At the ωB97X-D3(BJ) level, the reactant-side complex (gas-phase insertion, CoCl2 + SiCl2 → Co(SiCl3)Cl) (on the quartet potential energy surface) shows a S_rel (298 K, 1 bar, separated reactants as zero) of -163.5 J/(mol K), a d(Co–Cl) of the additional bond between the reactants of 2.39 Å, a Mayer bond order of the additional Co–Cl bond between the two reactants of 0.45, a Hirshfeld partial charge summed over the first reactant's atoms of -0.06 e and an integrated spin density on the atoms of reactant 1 of 2.86.

According to DD-PBE0 on HSE06 geometries, Si on the Zr site next to C on the O site in monoclinic zirconium(IV) oxide (charge -1, spin 1/2, on the O site with 4 Zr at a mean 2.21 Å, about C1 symmetry, nucleus: Zr with 6 O at 2.03 to 2.35 Å and 1 C at 2.35 Å, 2.35 Å from the atom with the most spin) (remark: this charge is never the stable one; the isotropic part is numerically unsure by about 3 MHz; the isotropic part lacks core polarization) has a ⁹¹Zr Fermi contact term A_iso of -10.4 MHz.

According to r²SCAN, F on the C site in 3C-carborundum (space group F-43m, No. 216) (total magnetization (μB): 1 for q = +2, 0 for q = +1) (remark: such values missed their lab check) has a Franck–Condon energy E_FC in final charge state +2, from the ground-state geometry of initial charge state +1 of 0.95 eV and a Franck–Condon energy E_FC in final charge state +1, from the ground-state geometry of initial charge state +2 of 0.33 eV.

At the TASK on r2SCAN geometries level, rutile GeO2 (P42/mnm) with W/(W+Ge) = 2.08% (7.5×10²⁰ cm⁻³) (periodic neutral doping, host r2SCAN lattice, site symmetry 2/m 2/m 2/m, without spin-orbit coupling) (remark: not checked against measurements; another form is close in energy, and other methods may prefer it) shows a calculated mean energy of the second-lowest majority-spin W d gap level relative to the VBM of 3.07 eV, a calculated bottom of the second-lowest majority-spin W d level in the gap (above the valence band edge) of 3.06 eV, a calculated top of the second-lowest majority-spin W d level in the gap (above the valence band edge) of 3.07 eV, an occupation of the second-lowest majority-spin W d level in the band gap of 100 % and a share on W of the second-lowest majority-spin W d level in the gap of 70 %.

According to r2SCAN+rVV10, the etch step ClF3(g) → ClF (near the surface, with no covalent bond to it) + F (on 1 Ge) + F (on 1 Si) (ClF3 breaking its Cl-F bond) on bare Si0.5Ge0.5(100), with buckled dimers (p(2×2)) (1.22 nm² cell) (remark: a lower product lies off this path; one random arrangement of the alloy) has a zero-point vibrational energy (ZPVE) contribution to the reaction energy from isolated reactants to product of 0.01 eV.

At the r²SCAN level, Cu on the Rh site at the coincidence interface between RhAl(110) and O-terminated α-quartz SiO2(0001) (one solute per 1.25 nm² of interface, lattice-matched at 10:6 surface cells with a 0° twist, mismatch strain of 0.9% and -1.1% taken up by SiO2) (remark: not checked against measurements; an idealized interface, with no sites tried inside the SiO2; the partner has distorted; the conductor would break within itself first; the fracture surfaces are metastable; the bare oxygen-rich face may have a lower form) shows an energy to move a solute from a substitutional site in bulk RhAl to the RhAl fracture surface (negative if bound) of -2.45 eV.

At the HSE06 ΔSCF on r2SCAN geometries level, a Zn atom (with a share of the trapped electrons; neighbours O at 1.95, 2.01 and 2.09 Å; nearest metal Ga at 2.54 Å; 1.67 Å from the defect) at an O vacancy with one H 2.1 Å away (charge -1; as H on metal; the missing O was bonded to 1 Ga and 2 Zn; the metals nearest to the vacant site are Ga at 1.4 Å, Zn at 1.7 Å, Zn at 1.7 Å, Zn at 2.9 Å and Ga at 3.2 Å) in amorphous Ga-Zn mixed oxide with a molar Ga-to-Zn ratio of 1:5 (remark: not checked against measurements; a learned potential made the glass; metals trap two of the electrons, and in HSE06 such forms are almost never as stable as charge +1; without the cell's charged background, about 0.2 eV higher per unit of positive charge) shows a Zn 2p core-level binding energy shift relative to the Zn average in the defect-free film of -0.09 eV.

At the GGA-PBEsol level, tungsten monocarbide (WC) (space group P-6m2, No. 187) (isostructural with WC, stretched biaxially to equal strains in the (11-20) plane, thickness free to change) (remark: not checked against measurements; in r2SCAN an instability sets in before the peak) shows an ideal biaxial tensile strength σ_id (first peak in true stress) of 69.8 GPa and a biaxial ε_eng at σ_peak of 14 %.